1. TaAgZn2 (P4/mmm): r2SCAN V/N 16 Å^3/atom
2. HfZrCSe (P63mc): r2SCAN V/N 16 Å^3/atom
3. Ca3Al2Si3 (Cmcm): r2SCAN V/N 23 Å^3/atom
4. Ca12P5N2 (C2/m): r2SCAN+rVV10 V/N 26 Å^3/atom
5. NaPbCrF6 (P-31c): r2SCAN+U V/N 15 Å^3/atom
6. NaTlMnCl5 (C2/c): r2SCAN+U+rVV10 V/N 27 Å^3/atom
7. K2SnS4 (C2/m): r2SCAN+rVV10 V/N 29 Å^3/atom
8. SrYSe2 (R-3m): r2SCAN+rVV10 V/N 26 Å^3/atom